With r2SCAN+rVV10, we obtain for vanadium (V, which isn't a vacancy) on Al's site in In3AlAs4 in P-43m (an ordered alloy) a Q_Bader(V), q = +1 of 1.28 e and a Q_Bader(V), q = 0 of 1.25 e.